Calculations on CoGa2Al (Cmcm, no. 63) with r2SCAN meta-GGA yield a shear modulus μ of 60 GPa and a tensile modulus of 153 GPa.